{"formula": "α-cristobalite SiO2(101) with 4.9 single silanols per nm²", "case": "surface O atom (bonded to Si, and to Si of the adsorbate; 0.1 Å above the adsorbate-free surface's top heavy atom) beside the adsorbed product of the step O-SiH2(NHtBu)* + OH → O-SiH(NHtBu)(OH)* + H (earlier: SiH2(NHtBu)2 binds at O-H and loses NHtBu as tBuNH2), coverage 0.61 per nm²", "xc": "r2SCAN+rVV10", "remark": "the product may have lower forms", "bonded O–Si distance [Å]": 1.61, "O–Si bond length to the adsorbate [Å]": 1.63}